Calculated properties

| Compound | Symmetry | Theory | Result |
|---|---|---|---|
| trigonal Sn<sub>2</sub>Sb<sub>2</sub>Te<sub>5</sub> | P-3m1 | r2SCAN+rVV10 | calculated density 6.39 g/cm3; energy above the convex hull of competing phases 2 meV/atom; cohesive energy of the solid 2.98 eV per atom |
| Tb3InC | Pm-3m | r2SCAN meta-GGA | calculated density 8.33 g/cm3; density of states at the Fermi level 0.093 per eV per atom |
| cubic cobalt rhodium oxide (CoRh<sub>2</sub>O<sub>4</sub>) | Fd-3m | r2SCAN meta-GGA | calculated density 7.11 g/cm3; energy above the convex hull of competing phases 14 meV/atom; cohesive energy of the solid 4.86 eV per atom |
| orthorhombic ordered Cs<sub>0.75</sub>K<sub>0.25</sub>S | Pmm2 | r2SCAN+rVV10 | calculated density 2.98 g/cm3; energy above the convex hull of competing phases 34 meV/atom; cohesive energy of the solid 3.06 eV per atom |